{"compound": "Ag₄Y₄SeS₃Te₄", "space_group": "Pm, No. 6", "method": "B3LYP", "remark": "doubtful: it includes the strain energy of another functional's geometry", "energy of mixing from YAgSeTe and YAgSTe in the R-3m structure [meV/atom]": 3.157}
{"compound": "Ag₂Y₂SeSTe₂", "space_group": "Cm, No. 8", "method": "MACE-MPA-0 (machine-learned potential)", "energy of mixing from YAgSeTe and YAgSTe in the R-3m structure [meV/atom]": 7.700}